compound  symmetry  system  method  remark  result  experiment
GeSb₂Se₄  R3m  two-dimensional structure, 1 ML  DFT (LDA)  doubtful: the gap is so narrow that the bands may be crossed or inverted  theoretical band gap 0.04 eV  -
hexagonal tungsten disilicide  -  V_Si⁰, Si-rich environment, 27 atoms per supercell  DFT-PBEsol  doubtful: it includes the strain energy of another functional's geometry  formation energy E_f 1.52 eV  -
Ga₅P₂As₃  R3m  C_P (site 2 of 2), 1 in every 8 substituted  DFT-PBEsol  -  a 3.898 angstrom; lattice parameter c 48.05 angstrom; mean distance between the dopant and its 4 nearest neighbours 2.051 angstrom; lattice volume change on a per-atom basis -2.432 %  -
CdZnTe2  R3m  (11-20) surface, 4.5 Å film  DFT-PBE  -  surface energy γ 0.16 J m⁻²  -
hcp platinum (112̄0) surface  P6₃/mmc  8.3 Å thick  PET-OMat-S (machine-learned potential)  -  surface energy γ 1.74 J m⁻²  Pt (Fm-3m): mean surface energy 2.28 J/m² (polycrystal)
Ge4SSe3  Pm  Al substituting for Ge (site 4 of 4), 12.5% Al  r2SCAN+rVV10  -  theoretical occupied-unoccupied gap 0.000 eV  -
CoIrNi₆Ge₄Si₄  Pm  -  DFT-PBE  -  theoretical density 7.893 g cm⁻³; ⟨d_NN⟩ 2.334 angstrom; a 5.323 angstrom; b-axis lattice constant 3.389 angstrom; lattice parameter c 11.73 angstrom; angle between the a and c axes of the conventional cell 90.20 °  -
W3Fe3Ge2  Pmmm  -  DFT-PBEsol  -  density of states within about 0.4 eV of the Fermi energy 0.836 states/eV per atom; spin polarization near the Fermi level -31.17 %; maximum spin magnetic moment on a single atom 2.187 Bohr magnetons  -
HfGeO₄ (hafnium germanate)  Cmmm  Liᵢ⁰, cell size N_atoms = 24  DFT-PBE  -  largest displacement magnitude among host-lattice atoms 0.175 angstrom  -
LiMnRhO4  Imma  -  PBEsol+U  -  theoretical occupied-unoccupied gap 0.157 eV  -
CoCrS2Br2  Pmm2  -  rVV10  doubtful  density of states within about 0.2 eV of the Fermi energy 0.192 states/eV per atom; spin polarization near the Fermi level 47.81 %  -
MnP-type palladium monogermanide  -  -  DFT-PBEsol  -  formation energy from the elements -0.51 eV atom⁻¹  -
3R-niobium disulfide  R3m  two-dimensional structure, 1 ML  rev-vdW-DF2  -  ⟨d_NN⟩ 2.477 angstrom; z_max − z_min of the atomic positions 3.131 angstrom; a 3.325 angstrom  -
MgCdAsCl  P3m1  (11-20) surface, 4.4 Å film  PBEsol+D3  -  ionization energy 5.35 eV  -
RuPb₂ (100) surface  P4₂/mnm  6.7 Å thick  r2SCAN+SOC  -  density of states within about 0.2 eV of the Fermi energy 0.472 states/eV per atom  -
Co2NiAl  I4/mmm  (100) surface, 7.1 Å film  DFT-PBE  -  WF 4.49 eV  -
LiAl (lithium aluminide)  R3̄m  Mg_Li, biaxial ε_∥ = +2% on (111), 25% Mg  WC  -  density of states within about 0.4 eV of the Fermi energy 0.320 states/eV per atom  -
zinc-blende SiGe  -  -  PET-MAD-S 1.6 (machine-learned potential)  -  V/N 21.4 Å3/atom  -
TaNbC₂ (110) surface  P4/mmm  4.4 Å thick  rev-vdW-DF2  doubtful: it includes the strain energy of another functional's geometry  surface energy γ 2.07 J m⁻²  -
BiSbTe₃  P2/m  two-dimensional structure, 2 layers thick  PBE+D3(BJ)  -  cleavage energy 0.45 J m⁻²  -
Ga₈Te₄SeS₃  P3m1  -  PBE+D3(BJ)  -  formation energy from the elements -0.43 eV atom⁻¹  -
In₄AsP₃  P4̄3m  -  PET-MAD-S 1.6 (machine-learned potential)  -  highest Γ-point phonon frequency of the simulation cell 304.8 cm^-1; InP–InAs mixing energy (F4̄3m endmembers as reference) 2.507 meV atom⁻¹  -
SnGeTi₂O₈  P3  -  DFT-PBEsol  doubtful  orientationally averaged effective hole mass (harmonic average) 3.390 m_e  -
VSnSSe₃  Cm  two-dimensional structure, 2 layers thick  PBE+D3(BJ)  -  ⟨d_NN⟩ 2.470 angstrom; z_max − z_min of the atomic positions 8.829 angstrom; mean interlayer spacing ⟨d⟩ 5.747 angstrom  -